DFT results

BaSrHf2O6 in #121 was studied in LDA, where its electron band mass equals 0.65 m_e.